compound & symmetry & case & functional & remark & result & measured \\
\hline
HfTaW2Si2(110) & Fmm2, no. 42 & film thickness 8.7 Å & HSE & doubtful: it includes the strain energy of another functional's geometry & γ_surf 2.5 J/m2 & - \\
rock-salt ScSe & Fm-3m & Re substituting for Sc, 25% Re & r²SCAN+SOC & - & DOS near E_F (about ±0.4 eV) 0.554 states/eV per atom & - \\
BaNiCu2(11-20) & R3m, no. 160 & film thickness 4.2 Å & MS0 & - & DOS near E_F (about ±0.2 eV) 0.592 states/eV per atom & - \\
MgZn2Se3 & I-4m2 & - & GGA-PBEsol & without LO-TO splitting & top zone-centre optical mode 320 cm-1 & - \\
Zr3Hf2TiGeSi2 & Amm2, no. 38 & - & MS-B86bl & doubtful: it includes the strain energy of another functional's geometry & formation energy from the elements -0.7 eV/atom & - \\
Ca2Au4Ga3Sn & C222, no. 21 & substitutional zinc impurity at the gold site (ZnAu) (site 3 of 3), 1 out of 12 & r²SCAN+SOC & - & DOS near E_F (about ±0.4 eV) 0.377 states/eV per atom & - \\
ordered Sn0.125Ge0.25Si0.625 & P-42m, no. 111 & - & PET-OMAD-S (machine-learned potential) & - & compression modulus 74 GPa & - \\
NbCoTe2 & P3m1, no. 156 & 2D sheet, 2-layer & HSE06+D3(BJ) & doubtful & E_vac − E_VBM 5.2 eV & - \\
Au2Al & - & slab cut parallel to the (110) plane, thickness ≈ 10 Å, Cu substituted for the outermost Au & GGA-PBEsol & - & average distance from each atom to its closest neighbor 2.528 angstrom; z_max − z_min of the atomic positions 8.222 angstrom; nearest-neighbor distance between a substituted site and the rest of the film 2.399 angstrom & - \\
12H-CdI2 & P-3m1, no. 164 & - & N12 & doubtful: it includes the strain energy of another functional's geometry & formation energy from the elements -0.5 eV/atom & CdI2 (phase not stated): formation enthalpy -0.701 eV/atom (298 K) \\
Nb8FeCo7Si8 & P-4m2, no. 115 & long dopant–dopant distance & CHGNet 0.3.0 (machine-learned potential) & - & pair binding energy (negative = bound) -0.005 eV & - \\
MgCu2SiS4 & Pmn21, no. 31 & substitutional lutetium impurity at the magnesium site (LuMg), 1 out of 4 & GGA-PBEsol & doubtful: the moment doesn't fit the electron count, so bands are partly filled on this k-mesh & total spin magnetic moment of the cell 0.873 μB; max. atomic spin moment m_s 0.105 μB & - \\
Hf2CSe(11-20) & R3m, no. 160 & film thickness 6.8 Å & r²SCAN & - & γ_surf 2.1 J/m2 & - \\
ZrCd(110) & P4/nmm, no. 129 & film thickness 6.5 Å & LDA & - & E_vac − E_F 3.9 eV & - \\
Cs2PdSb2 & Cmcm & (010) surface, 7.5 Å film & HISS & - & calculated minimum direct energy gap 1.773 eV & - \\
Cd3Zn3TeS3Se2 & Cm, no. 8 & - & Stillinger-Weber (force field) & - & compression modulus 68 GPa & - \\
antifluorite Rb2O(110) & - & film thickness 14.2 Å & LDA & - & γ_surf 0.5 J/m2 & - \\
HfIn2 & - & slab cut parallel to the (001) plane, slab thickness of about 13 Å & GGA-PBEsol & - & DOS near E_F (about ±0.2 eV) 0.425 states/eV per atom & - \\
Nb3V2N5 & P-6m2, no. 187 & neutral nitrogen vacancy defect (Va_{N}) (next to 3 Nb and 3 V), 40-atom supercell, referenced to the pure elements & HSE & doubtful: it includes the strain energy of another functional's geometry & formation energy E_f 4.3 eV & - \\
Sc2VNi9 & P4/mmm, no. 123 & substitutional niobium impurity at the vanadium site (Nb_{V}), 1 out of 4 & PET-MAD-S 1.6 (machine-learned potential) & - & substitutional energy -0.1 eV & - \\
TiNbMo2 & F-43m, no. 216 & neutral antisite titanium on the molybdenum sublattice (TiMo) (next to 4 Mo and 4 Ti), 32-atom supercell, referenced to the pure elements & r²SCAN & - & formation energy E_f 0.2 eV & - \\
TaWCo9Cu & R3m, no. 160 & - & r²SCAN & - & a 5.073 angstrom; cell length c 18.59 angstrom & - \\
HfTaS2Te2 & P3m1, no. 156 & neutral tellurium vacancy defect (VTe) (next to 3 Ta), 24-atom supercell, referenced to the pure elements & rMS-RPBEl & doubtful: it includes the strain energy of another functional's geometry & formation energy E_f 1.2 eV & - \\
Ba2CaSeO6(110) & Fm-3m, no. 225 & film thickness 11.5 Å & LDA & - & CBM depth below vacuum 3.4 eV & - \\